First-principles data

Calculations on rhombohedral HoCuGeCl₆ (R3) with r2SCAN, for one domain at 0 K yield a size of the longitudinal piezoelectric coefficient d along c of 62.9 pC/N.
With r2SCAN+rVV10, for one domain at 0 K, we obtain for hexagonal Ba₂MgCl₆ (P6̄2m) a size of the longitudinal piezoelectric coefficient d along c of 0.0 pC/N.
With r2SCAN, for one domain at 0 K, we obtain for SrO (P-6m2) a size of the longitudinal piezoelectric coefficient d along c of 0.0 pC/N.
Calculations on cubic CaMgFeH₆ (F4̄3m) with PBE, for one domain at 0 K yield a size of the longitudinal piezoelectric coefficient d along c of 0.0 pC/N.
With r2SCAN, for one domain at 0 K, we obtain for orthorhombic BiCd₂VO₆ (Cmc2₁) a size of the longitudinal piezoelectric coefficient d along c of 3.9 pC/N.
Calculations on wurtzite MgSe (P6₃mc) with r2SCAN, for one domain at 0 K yield a size of the longitudinal piezoelectric coefficient d along c of 10.1 pC/N.
With r2SCAN, for one domain at 0 K, we obtain for rhombohedral PbZrO₃ (R3m) a size of the longitudinal piezoelectric coefficient d along c of 5.0 pC/N.
With a symmetry test for piezoelectricity, we obtain for BaMgH4 (Cmcm) a size of the longitudinal piezoelectric coefficient d along c of 0.0 pC/N, a largest coupling of a longitudinal thickness vibration of 0.0 %, a largest longitudinal piezoelectric strain coefficient of 0.0 pC/N, a largest longitudinal piezoelectric stress coefficient of 0.00 C/m², a largest longitudinal piezoelectric voltage coefficient of 0 mV m/N and a hydrostatic piezoelectric coefficient of 0.0 pC/N.
Calculations on orthorhombic La₃AlO₆ (Cmc2₁) with r2SCAN, for one domain at 0 K yield a size of the longitudinal piezoelectric coefficient d along c of 1.0 pC/N.
Calculations on rhombohedral LiGeBr₃ (R3̄) with a symmetry test for piezoelectricity yield a size of the longitudinal piezoelectric coefficient d along c of 0.0 pC/N, a largest coupling of a longitudinal thickness vibration of 0.0 %, a largest longitudinal piezoelectric strain coefficient of 0.0 pC/N, a largest longitudinal piezoelectric stress coefficient of 0.00 C/m², a largest transverse coefficient e31,f of a clamped film of 0.00 C/m² and a largest longitudinal piezoelectric voltage coefficient of 0 mV m/N.
With r2SCAN, for one domain at 0 K, we obtain for monoclinic NaSeO₂F (Cc) a size of the longitudinal piezoelectric coefficient d along c of 18.9 pC/N.
With r2SCAN+rVV10, for one domain at 0 K, we obtain for orthorhombic K₂S₃ (Cmc2₁) a size of the longitudinal piezoelectric coefficient d along c of 0.2 pC/N.
With PBEsol, for one domain at 0 K, we obtain for B4 MgS a size of the longitudinal piezoelectric coefficient d along c of 17.6 pC/N.
Calculations on hexagonal BaF₂ (P6̄2m) with r2SCAN, for one domain at 0 K yield a size of the longitudinal piezoelectric coefficient d along c of 0.0 pC/N.
Calculations on rhombohedral K₃AgBr₄ (R3m) with r2SCAN+rVV10, for one domain at 0 K yield a size of the longitudinal piezoelectric coefficient d along c of 7.1 pC/N.
With r2SCAN, for one domain at 0 K, we obtain for LiInSe2 (Pna21) a size of the longitudinal piezoelectric coefficient d along c of 5.6 pC/N.
Calculations on orthorhombic ZrTiO₄ (Pca2₁) with r2SCAN, for one domain at 0 K yield a size of the longitudinal piezoelectric coefficient d along c of 0.5 pC/N.
With PBEsol, for one domain at 0 K, we obtain for LiCaLaN2 (P3m1) a size of the longitudinal piezoelectric coefficient d along c of 21.5 pC/N.
Calculations on orthorhombic BaMgHF₃ (Cmc2₁) with r2SCAN+rVV10, for one domain at 0 K yield a size of the longitudinal piezoelectric coefficient d along c of 10.2 pC/N.
With r2SCAN, for one domain at 0 K, we obtain for trigonal SrCdAsH (P3m1) a size of the longitudinal piezoelectric coefficient d along c of 34.8 pC/N.
Calculations on β-Li₃VO₄ with r2SCAN, for one domain at 0 K yield a size of the longitudinal piezoelectric coefficient d along c of 10.8 pC/N.
Calculations on monoclinic BaGeP₂S₆ (P2₁) with r2SCAN, for one domain at 0 K yield a size of the longitudinal piezoelectric coefficient d along c of 0.0 pC/N.
Calculations on orthorhombic K₃NbO₄ (Pmn2₁) with r2SCAN, for one domain at 0 K yield a size of the longitudinal piezoelectric coefficient d along c of 49.1 pC/N.
Calculations on LiAlI4 (Pc) with r2SCAN+rVV10, for one domain at 0 K yield a size of the longitudinal piezoelectric coefficient d along c of 6.3 pC/N.
Calculations on cubic LiSrAlH₆ (F4̄3m) with r2SCAN, for one domain at 0 K yield a size of the longitudinal piezoelectric coefficient d along c of 0.0 pC/N.
With r2SCAN, for one domain at 0 K, we obtain for hexagonal BaCO₃ (P6₃mc) a size of the longitudinal piezoelectric coefficient d along c of 10.2 pC/N.
Calculations on trigonal HoCuSnCl₆ (P3) with r2SCAN, for one domain at 0 K yield a size of the longitudinal piezoelectric coefficient d along c of 48.1 pC/N.
With r2SCAN, for one domain at 0 K, we obtain for orthorhombic Li₂CaSiO₄ (Pmn2₁) a size of the longitudinal piezoelectric coefficient d along c of 7.8 pC/N.
Calculations on SrCdSbH (P3m1) with r2SCAN, for one domain at 0 K yield a size of the longitudinal piezoelectric coefficient d along c of 14.9 pC/N.
Calculations on tetragonal TiGeO₄ (I4̄m2) with r2SCAN, for one domain at 0 K yield a size of the longitudinal piezoelectric coefficient d along c of 0.0 pC/N.
Calculations on wurtz-stannite Li₂CdGeO₄ with r2SCAN, for one domain at 0 K yield a size of the longitudinal piezoelectric coefficient d along c of 11.9 pC/N.
With a symmetry test for piezoelectricity, we obtain for NaBaH3 (R-3c) a size of the longitudinal piezoelectric coefficient d along c of 0.0 pC/N, a largest coupling of a longitudinal thickness vibration of 0.0 %, a largest longitudinal piezoelectric strain coefficient of 0.0 pC/N, a largest longitudinal piezoelectric stress coefficient of 0.00 C/m², a largest transverse coefficient e31,f of a clamped film of 0.00 C/m² and a largest longitudinal piezoelectric voltage coefficient of 0 mV m/N.